Calculated properties

DFT-r2SCAN predicts that C at a vacancy trap on the Ta sublattice of hexagonal TaB2 (tantalum diboride) (space group P6/mmm, no. 191) (C adjacent to 3 B, with B of the host shifted off the regular lattice sites) (remark: the real crystal is probably full of vacancies, unlike this ideal one) has a lowest of the three local vibrational mode energies of C (host atoms fixed) of 66 meV, a C LVM energy (middle of 3 modes, fixed host) of 72 meV and an energy of the highest of the three local vibrational modes of C in a frozen host lattice of 135 meV. harmonic transition-state theory on RPBE//rev-vdW-DF2 predicts that Si2Cl6* → 2 SiCl3* on mixed Co/Si-terminated CoSi(100) with 3.4 CO/nm² preadsorbed (A = 1.17 nm²) (remark: any barrier to entering the layer is left out; only an estimate, as no saddle converged; may be too fast, as any rise to the separated fragments isn't counted) has a log10 of the unblocked reaction probability per gas-surface encounter at 300 °C (no blocking by the layer) of -25.2. binary-encounter-Bethe (BEB) theory on G0W0 levels//ωB97X-D3(BJ) gives gaseous GeHFCl (name: chlorofluorogermyl radical) (remark: this method missed its lab check) a σ_max (total electron-impact ionization) of 7.96 Å². TASK on r2SCAN geometries predicts that beryllium-doped GaAlAs2 (P-4m2) containing 6.8×10²⁰ cm⁻³ of substitutional Be_Ga (6.25% of that sublattice) (ordered-alloy model without spin-orbit coupling, periodic arrangement of neutral dopant atoms, undoped bulk r2SCAN cell dimensions) (remark: not checked against measurements) has a dopant scattering strength for holes 0.21 eV from the band edge at scattering vector 0.55 Å⁻¹, as rms matrix element times cell volume of 15 eV Å³. DFT-PBEsol gives rocksalt MgO with 12 Mg replaced by Be in a supercell of 16 formula units (most stable of the configurations tested, unstressed C2/m structure) (remark: not checked against measurements; the rock-salt cell is probably only metastable; the structure is a saddle, not a minimum; a negative frequency is imaginary) a frequency of the lowest optical mode at Γ in the 32-atom cell without LO-TO splitting of -231 1/cm and a maximum zone-center optical frequency ω_max for the 32-atom cell excluding LO-TO splitting of 885 1/cm. PBEsol ΔSCF on r2SCAN+rVV10 geometries predicts that a C atom (in a molecule with no bond to the surface; bonded to 3 H and N; one of 3 alike) of intact adsorbed AlH3(NMe3) on (101)-oriented α-cristobalite SiO2 with a single-silanol surface concentration of 4.9 × 10¹⁴ cm⁻² (adsorbed at an areal density of 0.61/nm²) (remark: its lab check passed, but had no case like this) has an E_B(C 1s) (adsorbate-free surface E_vac = 0, calibrated to one experimental line) of 292.05 eV. r2SCAN-D4//ωB97X-D3(BJ) gives the protolytic elimination of HCl from Hf(NH2)Cl3 + NH3 to form Hf(NH2)2Cl2 in the gas phase (remark: the same calculation in ωB97M-V missed its lab check on transition metals' reaction enthalpies) a H(products) − H(reactants) at 298 K of 86.4 kJ mol⁻¹. RPBE on rescaled r2SCAN geometries predicts that one hydrogen atom introduced into the amorphous Ti47N33O20 structure (in one cell, at the highest saddle of the easiest endless path, with nearby atoms O 1.24, N 1.37, Ti 2.08, Ti 2.33 Å away, without zero-point energy) (remark: not checked against measurements; for H in metallic glasses such barriers are mostly above the measured ones; a learned potential made the glass) has an E_a for permeation from H2(g) per atom of 1.36 eV and an E_a for diffusion of 1.61 eV. LAK on r2SCAN geometries predicts that a Ga atom (bonded to 5 O; to 4 O without the defect; 3.79 Å from the defect) at interstitial H (charge +1; as a hydroxyl; nearest metals Zn at 2.4 Å, Zn at 2.5 Å, In at 2.5 Å, Ga at 2.7 Å and In at 2.7 Å) in non-crystalline In–Ga–Zn oxide with [In]:[Ga]:[Zn] = 2:1:3 (remark: such values missed their lab check; a learned potential made the glass; includes a lasting rearrangement of the glass) has a NQCC C_Q for Ga-71 of 14.6 MHz. DFT-HSE06 gives Au on Ga's site in CuAu-I ordered InGaAs2 (space group P-4m2) (net spin 0 μB at charge 0 and 1 μB at charge -1) (remark: the spin is unsure) a (−/0) charge transition level above the VBM of 0.31 eV and a (−/0) charge transition level below the CBM of 0.32 eV. harmonic transition-state theory on optB88-vdW//rev-vdW-DF2 predicts that the CHCHCHCHCO + O → CCHCHCHCO + OH reaction with all species adsorbed on Pt(111) (remark: the same calculation in rev-vdW-DF2 missed its lab check on barriers) has a common logarithm of the rate constant of the forward reaction in s⁻¹ per site, at 200 °C and unit coverages of -1.6, a common logarithm of the rate constant of the forward reaction in s⁻¹ per site, at 300 °C and unit coverages of 1.0, a common logarithm of the rate constant of the forward reaction in s⁻¹ per site, at 400 °C and unit coverages of 2.9 and a log₁₀(k_−1/s⁻¹), reverse step, per site with θ = 1 for each reacting adsorbate, T = 300 °C of 0.8. HSE06 ΔSCF on r2SCAN+rVV10 geometries predicts that a surface Al atom (bonded to 5 O; 3.6 Å below the adsorbate-free surface's top heavy atom) beside intact adsorbed Ti(OiPr)4 on a-Al2O3 (7.2 OH/nm²) (adsorbed at an areal density of 0.45/nm²) (remark: its lab check passed, but had no case like this; one small patch, and a learned potential made the glass; the surface is metastable, as it has a lower form; a bond of the surface opens) has an Al 2p3/2 BE shift from the substrate signal of 0.11 eV. HSE06 on r2SCAN geometries gives an O atom (bonded to 2 In and 2 Ga; to 1 In and 2 Ga without the defect; 2.84 Å from the defect) at interstitial H (charge -1; as H on metal; nearest metals Ga at 1.8 Å, In at 2.0 Å, In at 2.1 Å, Ga at 3.0 Å and Ga at 3.6 Å) in amorphous oxide of In and Ga in the atomic ratio 1:2 (remark: such values missed their lab check; a learned potential made the glass; usually not the lowest form at this charge) an oxygen-17 quadrupolar coupling C_Q of -2.36 MHz. RPBE on r2SCAN geometries predicts that interstitially incorporated Rh in amorphous Ta2N (inserted into the largest voids, then relaxed, average over sites) (remark: not checked against measurements; a learned potential made the glass; an estimate, as the glass settled further at some sites) has an E_sol (ref. bulk Rh) of -0.50 eV. r2SCAN+rVV10 gives the etch step (*N)SiF3 + FNO(g) → *N(NO) + SiF4(g) (FNO breaking the last Si-N back bond; once the site has reacted with 2 HF) on β-Si3N4(0001) with 6.0 × 10¹⁴ NH2/cm² and 6.0 × 10¹⁴ NH/cm² (in-plane cell area of 1.50 nm²) a length of the new N-N bond in the product of 1.34 Å. r2SCAN+rVV10 predicts that Hf(NMe2)4 adsorbed on GaN(10-10), with one NH2 on each top Ga and one H on each top N (molecular adsorbate, areal density 1.01 nm⁻²) (remark: not checked against measurements) has an E_ads (negative for stable adsorption) of -1.21 eV. TASK on r2SCAN geometries gives GaP (F-43m) with Ge on 6.25% of the Ga sites (1.5×10²¹ cm⁻³) (periodic array of neutral dopants, at the undoped r2SCAN lattice, no spin-orbit coupling) (remark: not checked against measurements; its carriers are neither clearly free nor bound) a valence-band shift ΔE_v relative to the undoped crystal, aligned at the host cores of -0.068 eV, an unfolded weight at the valence band edge E_v of 99 %, a Ge contribution to the valence band maximum of 1.0 % and a spin splitting at the top of the valence band (E_minority − E_majority) of 0.025 eV. HSE06 ΔSCF on r2SCAN geometries predicts that the Cu_{i}–Sn_{Hf} center in monoclinic hafnium oxide (space group P2_1/c, no. 14) (charge +1, atom: O with 1 Cu at 1.99 Å, 3 Hf at 2.20 to 2.40 Å and 1 Sn at 2.21 Å, 2.0 Å from the defect) (remark: such values missed their lab check) has an O 1s core-level shift relative to the same site in the perfect crystal of 0.59 eV and an O 1s XPS chemical shift vs. the mean of all oxygen sites in the defect-free crystal of 0.85 eV. LAK with a full core hole on r2SCAN geometries gives an O atom (neighbours Zn at 1.94 Å (which has 4 O), Zn at 1.95 Å (5 O), In at 2.08 Å (6 O), In at 2.45 Å (6 O)) in non-crystalline In–Ga–Zn oxide with [In]:[Ga]:[Zn] = 3:1:1 (defect-free, melt-quenched sample 6, broadened by 1 eV, energy scale aligned to the experimental peak of ZnO) (remark: not checked against measurements; a learned potential made the glass) a peak absorption cross section at the oxygen K edge (1st peak out of 4) of 0.82 Mb, a X-ray absorption cross-section σ at the 2nd of 4 O K-edge peaks of 0.75 Mb, a σ_peak (O K-edge XAS, peak 3 of 4) of 0.70 Mb and a σ_abs at the 4th of 4 O K-edge maxima of 0.62 Mb. DD-r2SCAN gives the H_{i}–C_{O} center in cubic indium oxide (total magnetic moment 1 μB for q = +2 and 0 μB for q = +1) (remark: it has rearranged away from the named sites; one charge is never the lowest (negative U)) a total mass-weighted distortion ΔQ (+2/+1) of 2.78 amu^½ Å and a maximum atomic displacement between charge states +2 and +1 of 0.20 Å. DFT-r2SCAN predicts that the Zr_{Al}–Ti_{Al} center in w-aluminum nitride (most favourable atomic arrangement for each defect charge) (remark: the spin is unsure; not checked against measurements) has a min eig(P_ij), elastic dipole tensor, q = -1, E_F − E_VBM = 0 (positive for expansion) of 1.9 eV, an intermediate principal component of the defect elastic dipole in charge state -1, Fermi energy at the valence-band maximum, positive for a defect that expands the host of 27.5 eV and a P_1 in the -1 charge state for E_F = E_v (elastic dipole principal values ordered P_1 ≥ P_2 ≥ P_3, positive for dilatation of the crystal) of 29.8 eV. DFT-HSE06 gives an O vacancy near the interface of ZrO2/SiO2 on Si(001) (4.7 Å into the amorphous ZrO2 from interface 3, the second interface of SiO2 with ZrO2, at a site bonded to 3 Zr) (remark: one site in one model; one charge is only metastable; the glass itself may hold the carrier; the defect moves or rebonds away from this site; not converged with the cell's size; a lower structure may be missing; this method missed its lab check; includes rebonding) a mass-weighted distortion ΔQ (+2/-1) of 14.2 amu^½ Å. DFT-r2SCAN gives interstitially incorporated Y in amorphous Ni55W45 (inserted into the largest voids, then relaxed, average over sites) (remark: a learned potential made the glass) a Q_B(Y), relaxed site of 1.48 e, a Bader volume of Y at its equilibrium site of 12.7 Å3, an atomic magnetic moment of Y at a local energy minimum of 0 μ_B and a d_min(Y–X) at rest, X = any neighbouring atom of 2.53 Å. harmonic transition-state theory on r2SCAN+rVV10//rev-vdW-DF2 gives the reaction Ti(CH3)Cl3* + SiI3* → Ti(CH3)Cl2* + SiClI3* on Si/Ti-terminated C54-TiSi2(131) (axes a < b < c) (remark: the same calculation in rev-vdW-DF2 missed its lab check on barriers; the barrier may be far too high, as the top wasn't joined to the reactant; no saddle, as the path falls straight to the products; a reactant or product has no intact minimum) a common logarithm of the rate constant of the forward reaction in s⁻¹ per site, at 200 °C and unit coverages of -8.6, a common logarithm of the rate constant of the forward reaction in s⁻¹ per site, at 300 °C and unit coverages of -4.8 and a common logarithm of the rate constant of the forward reaction in s⁻¹ per site, at 400 °C and unit coverages of -2.2. r2SCAN-D4/SMD//B3LYP-D4 predicts that Ge–O bond cleavage in Ge(OH)-OGeOH (a cluster model of GeO) by F⁻ in aqueous solution (3 additional explicit water molecules, 1 M etchant, associative mechanism) (remark: this method missed its lab check; no saddle was found, so a constrained structure stands in for it; in ωB97M-V/SMD it lies below a neighboring minimum, so is no barrier from that side) has a ΔG_TS1 relative to the sum of the isolated reactants (Ge–O bond making, T = 25 °C) of 15.0 kJ mol⁻¹. r2SCAN on r2SCAN+rVV10 geometries gives a C atom (bonded to H and 2 O, and to O of the surface) of intact adsorbed HCOOH on clean wz-ZnO(10-10) surface (adsorbed at an areal density of 0.75/nm²) (remark: at best metastable, as a reacted form is lower) a ground-state Bader charge of C of 1.57 e, a Bader charge on core-ionised C, counting the hole's positive charge of 0.43 e and an adsorbate's uptake of Bader electrons in response to core ionisation (overstates the charge transfer) of 0.65. DFT-r2SCAN gives an interstitial Ti atom in a-SiOₓ (x = 1.5) (total charge 0, sample mean over the set of cells) (remark: the glass is a bond-switching model; charge or spin leaves the guest in some cells) a total magnetisation at the diffusion saddle point of 2 μ_B, a first-neighbor distance of Ti at the saddle point for migration of 2.12 Å and a strain energy of the glass at the transition state of migration of 2.64 eV. transition-state theory on PBEsol with r2SCAN+rVV10's prefactor predicts that Ag_1 on Cu(110) (remark: the same calculation in r2SCAN+rVV10 missed its lab check on barriers) has a hop frequency per pathway in the second easiest direction at 25 °C of 1.8e-06 s⁻¹, a hop frequency per pathway in the second easiest direction at 100 °C of 0.0082 s⁻¹, a hop frequency per pathway in the second easiest direction at 250 °C of 120 s⁻¹ and a hop frequency per pathway in the second easiest direction at 400 °C of 24000 s⁻¹. ωB97X-D3(BJ) gives the gas-phase protolysis MgCp2 + HI → MgCpI + CpH a ΔS‡ (298 K, 1 bar, singlet path, vs. separated reactants) of -128.9 J/(mol K) and a zero-point vibrational energy contribution to the enthalpy of activation from separated reactants along the singlet path of -1.1 kJ mol⁻¹. r2SCAN ΔSCF predicts that an O atom (of a hydroxyl; neighbours Zn at 1.92 Å (which has 4 O), Zn at 2.03 Å (5 O), Zn at 2.15 Å (4 O); H at 0.973 Å; 0.97 Å from the defect) at interstitial H (charge +1; as a hydroxyl; nearest metals Zn at 2.4 Å, Zn at 2.5 Å, Zn at 2.7 Å, Zn at 2.8 Å and Ga at 3.1 Å) in non-crystalline In–Ga–Zn oxide with [In]:[Ga]:[Zn] = 3:1:2 (remark: a learned potential made the glass; without the cell's charged background, about 0.2 eV higher per unit of positive charge) has an E_B(O 1s) − ⟨E_B(O 1s, defect-free film)⟩ of 1.84 eV. harmonic transition-state theory on r2SCAN+rVV10//rev-vdW-DF2 gives the reaction Zr(MeCp)* + H* → Zr* + MeCpH* on Si-terminated ZrSi2(021) (axes c < a < b) (MeCpH: 1-methylcyclopentadiene) (remark: the same calculation in rev-vdW-DF2 missed its lab check on barriers; the path's real top is probably higher; only an estimate, as no saddle converged) a common logarithm of the rate constant of the forward reaction in s⁻¹ per site, at 200 °C and unit coverages of -21.7, a common logarithm of the rate constant of the forward reaction in s⁻¹ per site, at 300 °C and unit coverages of -15.4, a common logarithm of the rate constant of the forward reaction in s⁻¹ per site, at 400 °C and unit coverages of -11.0 and a log₁₀(k_−1/s⁻¹), reverse step, per site with θ = 1 for each reacting adsorbate, T = 300 °C of 4.3. harmonic transition-state theory on rev-vdW-DF2 predicts that the reaction Ir(acac)(CO)* → Ir(acac)* + CO* on Si-terminated IrSi(011) (axes b < a < c) (acac: acetylacetonate) (remark: this method missed its lab check on barriers) has a log10 k_f(200 °C) in s⁻¹ of -2.9, a log10 k_f(300 °C) in s⁻¹ of -0.2, a log10 k_f(400 °C) in s⁻¹ of 1.7 and a log₁₀(k_−1/s⁻¹), reverse step, per site with θ = 1 for each reacting adsorbate, T = 300 °C of 7.8.